First-principles data

Compound; System; Functional; Remark; Result
wurtzite-type Al0.67Sc0.33N with gallium substituted on 8.33% of the cation sites; (0001)-oriented film at -1% biaxial strain, single Al28Sc16Ga4N48 special quasirandom structure; DFT (LDA); the same calculation in r2SCAN+rVV10 missed its lab check; electromechanical coupling coefficient k_t² 17.8 %
uncovered (111) face of iridium; "C atom (bonded to O and W; one of 4 alike) of intact adsorbed W(CO)6, at a coverage of 0.98/nm²"; r²SCAN+rVV10; at best metastable, as a reacted form is lower; "r(C-O) 1.14 angstrom; r(C-W) 2.07 angstrom; z coordinate relative to the highest non-hydrogen atom of the slab without adsorbate 3.0 angstrom"
bare monoclinic HfO2(-111); "C atom (in C5H7O2; bonded to H and 2 C) of reacted acetylacetone (enol) (split into C5H7O2 (on Hf) and H (on O)), coverage 0.76 per nm²"; r²SCAN+rVV10; other products may be lower; "r(C-H) 1.08 angstrom; bonded C–C distance 1.40 angstrom; z coordinate relative to the highest non-hydrogen atom of the slab without adsorbate 2.4 angstrom"
antipolar Hf0.5Zr0.5O2 (orthorhombic, Pbca, No. 61) with cation-site occupancies of 6.25% Gd and 3.12% Ge and a compensating O-site vacancy fraction of 1.56%; fully relaxed Zr15Hf14Gd2GeO63 supercell, one special quasi-random structure; r²SCAN+rVV10; not checked against measurements; "shortest axis of the pseudocubic unit cell 5.040 angstrom; median of the three pseudocubic lattice parameters 5.071 angstrom; largest of the three pseudocubic cell lengths 5.250 angstrom"
distorted cubic TaN(100) without adsorbates; "C atom (in C2H3O; bonded to O and C, and to Ta of the surface) of reacted acetic acid (split into C2H3O (on Ta) and OH (on Ta)), at a coverage of 0.65/nm²"; r²SCAN ΔSCF on r²SCAN+rVV10 geometries; "its lab check passed, but had no case like this; the thin slab distorts; the surface is metastable, as it has a lower form; the slab is probably too thin, so it may be 0.4 eV off; other products may be lower"; EB(C 1s) (EF = 0, calibrated to one experimental line) 284.43 eV
CH3N(a) → CH2N(a) + H(a) on the Ru(10-11) facet; -; r²SCAN+rVV10//rev-vdW-DF2; not checked against measurements; surface reaction energy ΔE, each adsorbate in its own cell -0.10 eV
reaction Ru(acac)* → Ru(CH3C(O)CC(CH3)O)* + H* on Al-terminated RuAl(100); acac: acetylacetonate; RPBE//rev-vdW-DF2; this method puts whole depositions too far uphill; surface reaction energy ΔE, each adsorbate in its own cell 0.67 eV
amorphous SiO2 with 4.1 OH per nm²; 1,3-diisopropylimidazol-2-ylidene adsorbed, 1.45 nm² cell, gas at 10 Pa; transition-state theory on ωB97M-V//r²SCAN+rVV10; "not checked against measurements; one patch of a glass that a learned potential made; the slab has a lower form"; log10(equilibrium coverage) of the molecularly adsorbed species at 250 °C, as a fraction of sites and with reactions neglected -0.1